Calculated properties

HSE06-D3(BJ)//r2SCAN+rVV10 run on Si(100)(2×1) saturated with one OH/H pair per dimer (all OH on one side of the row), reaction Si-H* + MoCl5 → Si-MoCl4* + HCl, 1.18 nm² cell (remark: not checked against measurements; its electronic state is in doubt) finished: reaction energy to the fully separated products, referenced to the separated reactants = -0.69 eV
r2SCAN+rVV10 run on TiN(111) with θ(O) = 1 at the next N sites and θ(H) = 1/3 on top of the O, reaction O-H* + Ru(PhEt)(Et-chd) → O-Ru(PhEt)(Et-chd·H)* (Ru(PhEt)(Et-chd) = (1-ethyl-1,4-cyclohexadiene)(ethylbenzene)ruthenium), 0.93 nm² cell (remark: not checked against measurements) finished: reaction energy from the separated reactants to the adsorbed products = -0.59 eV
ωB97M-V//r2SCAN+rVV10 run on non-crystalline HfO₂ with 6.7 surface OH groups per square nanometer, reaction O-H* + Hf(NEtMe)4 → O-Hf(NEtMe)3* + HNEtMe (Hf(NEtMe)4 = tetrakis(ethylmethylamido)hafnium), 1.19 nm² cell (remark: not checked against measurements; crowded by its periodic images; one patch of a glass that a learned potential made) finished: reaction energy to the fully separated products, referenced to the separated reactants = -2.50 eV
optB88-vdW//r2SCAN+rVV10 run on methylated amorphous SiO2 (a model of SiOCH), with 2.8 Si-CH3 and 1.4 OH per nm², carrying the product of O-H* + Mo(PhEt)2 → O-Mo(PhEt)(PhEt·H)*, reaction Mo(PhEt)(PhEt·H)* + H2 → MoH(PhEt)* + PhEt·H2, 1.45 nm² cell (remark: not checked against measurements; one patch of a glass that a learned potential made; the precursor's own reaction is doubtful; the slab may have a lower form) finished: reaction energy from the separated reactants to the adsorbed products = 0.60 eV, reaction energy to the fully separated products, referenced to the separated reactants = 1.22 eV, E_des of the gaseous product = 0.63 eV
optB88-vdW//r2SCAN+rVV10 run on model Ru native oxide: disordered RuO₂ overlayer on Ru(0001), 3.8 OH per nm², reaction O-H* + Ti(NMe2)4 → O-Ti(NMe2)3* + HNMe2 (Ti(NMe2)4 = tetrakis(dimethylamido)titanium), 1.57 nm² cell (remark: not checked against measurements; its electronic state is in doubt; one patch of a glass that a learned potential made) finished: reaction energy from the separated reactants to the adsorbed products = -3.39 eV, reaction energy to the fully separated products, referenced to the separated reactants = -2.37 eV, E_des of the gaseous product = 1.02 eV
optB88-vdW//r2SCAN+rVV10 run on bare Ru(0001), reaction [C4H9S]* + TaCl5 → Cl* + [C4H9S]TaCl4 at a full inhibitor layer of butanethiol (bound by BuSH → C4H9S* + ½ H2; 5.7 per nm²), 1.57 nm² cell (remark: not checked against measurements) finished: reaction energy to the fully separated products, referenced to the separated reactants = 1.80 eV
rev-vdW-DF2//r2SCAN+rVV10 run on β-Si₃N₄(0001) surface terminated with 6.0 Si-H and 6.0 NH groups per nm², reaction N-H* + Hf(NMe2)4 → N-Hf(NMe2)3* + HNMe2 (Hf(NMe2)4 = tetrakis(dimethylamido)hafnium), 1.50 nm² cell (remark: not checked against measurements) finished: reaction energy to the fully separated products, referenced to the separated reactants = -0.13 eV, reaction energy from the separated reactants to the separated products, with the surface annealed = -0.47 eV
rev-vdW-DF2//r2SCAN+rVV10 run on bare W(110), reaction [C6H12BO2]* + HfCl4 → Cl* + [C6H12BO2]HfCl3* at a full inhibitor layer of pinacolborane (bound by HBpin → BC6H12O2* + ½ H2; 2.7 per nm²), 1.48 nm² cell (remark: not checked against measurements) finished: reaction energy from the separated reactants to the adsorbed products = -0.85 eV
optB88-vdW//r2SCAN+rVV10 run on bare Cu(111) slab, reaction HfCp2Me2 → HfC11H13* + CH3* (HfCp2Me2 = bis(cyclopentadienyl)dimethylhafnium) at a full inhibitor layer of acetylacetone (enol) (bound by Hacac → C5H7O2* + ½ H2; 2.7 per nm²), less one molecule per cell,, 1.48 nm² cell (remark: not checked against measurements; the inhibitors move aside, over an unknown barrier) finished: reaction energy from the separated reactants to the adsorbed products = -0.47 eV
rev-vdW-DF2//r2SCAN+rVV10 run on wurtzite CoO(0001) with 5.7 bridging OH per nm² (a model of cobalt's native oxide), reaction O-H* + HfCp2Me2 → O-Hf(C5H5)Me2* + CpH (HfCp2Me2 = bis(cyclopentadienyl)dimethylhafnium), 1.40 nm² cell (remark: not checked against measurements; this method nearly closes the oxide's gap) finished: reaction energy from the separated reactants to the adsorbed products = -0.90 eV, reaction energy to the fully separated products, referenced to the separated reactants = -0.57 eV, E_des of the gaseous product = 0.33 eV
rev-vdW-DF2//r2SCAN+rVV10 run on a-Al₂O₃ surface covered with fluorine at 7.2 atoms/nm², reaction MoCl5 → MoCl4* + Cl*, 1.11 nm² cell (remark: not checked against measurements; one patch of a glass that a learned potential made; the slab has a lower form) finished: reaction energy from the separated reactants to the adsorbed products = -0.86 eV
optB88-vdW//r2SCAN+rVV10 run on bare TiC(100), reaction Ru(tmm)(CO)3 → C7H5O3Ru* + H* (by C-H scission; Ru(tmm)(CO)3 = tricarbonyl(trimethylenemethane)ruthenium), 1.21 nm² cell (remark: not checked against measurements) finished: reaction energy to the adsorbed products relative to the separated reactants (annealed surface) = -0.11 eV
r2SCAN+rVV10 run on bare Co(0001), reaction [C2H3O2]* + CoCp2 → C5H5* + [C2H3O2]Co(C5H5)* (CoCp2 = bis(cyclopentadienyl)cobalt) at a full inhibitor layer of acetic acid (bound by AcOH → C2H3O2* + ½ H2; 6.8 per nm²), less one molecule per cell,, 1.47 nm² cell (remark: not checked against measurements) finished: reaction energy from the separated reactants to the adsorbed products = 0.22 eV